DFT results

Formula  System  Functional  Remark  Activation barrier (from the start of the path) [eV]  Reverse barrier (from the adsorbed products) [eV]  Overall barrier (largest rise from any state to a later one, desorption included) [eV]
amorphous SiO2 with 4.1 OH per nm²  reaction O-H* + O-La(OH)2* → (O)2La(OH)* + H2O (condensation; following O-H* + LaCp3 → O-La(C5H5)2* + CpH and then O-La(C5H5)2* + H2O → O-La(C5H5)(OH)* + CpH and then O-La(C5H5)(OH)* + H2O → O-La(OH)2* + CpH; the grafted La is bonded to two O and three OH of the surface), 1.45 nm² cell  RPBE//r2SCAN+rVV10  not checked against measurements; one patch of a glass that a learned potential made; other bonds change too  0.08  0.29  0.60